compound, symmetry, observed, functional, calculated band gap [eV]
Na2ZnPtO4, No. 13, -, HSE06 hybrid DFT, 3.65
Ruddlesden-Popper K3Mn2F7, -, -, HSE06 hybrid DFT, 4.93
Ba5Te3I3, No. 12, -, r2SCAN meta-GGA, 0.00
Al2Te4O11, P21/c, -, r2SCANh, 3.97
AgInGeSe4, No. 82, AgInGeSe4 (tetragonal): band gap = 1.58 eV, HSE06 hybrid DFT, 1.86
Li4Ca3Si2N6, No. 12, -, HSE06 hybrid DFT, 3.52
Y3CuSiS7, No. 173, -, HSE06+D3, 2.64
ordered Hg0.25Cd0.75O, No. 31, -, r2SCAN meta-GGA, 0.00
ordered CaTe0.75S0.25, No. 160, -, DD-r2SCANH with spin-orbit coupling, 4.08
defect chalcopyrite ZnGa2Te4, -, "band gap = 1.35 eV (defect chalcopyrite, 298 K, structure uncertain)", DD-r2SCANH with spin-orbit coupling, 1.64
K2TeO3, P-3, -, TASK, 4.79
ordered AlTe0.75S0.25, No. 186, -, TASK, 1.83
Y3InSe6, R3, -, r2SCAN meta-GGA, 1.68
α-Mg2GeO4, -, "Mg2GeO4 (spinel, Fd-3m): optical gap = 5.1 eV (film, spectroscopic ellipsometry)", DD-r2SCANH with spin-orbit coupling, 7.41
Ti4TaIr, No. 12, -, r2SCAN meta-GGA, 0.00
L12 YPt3, No. 221, -, GGA-PBEsol, 0.00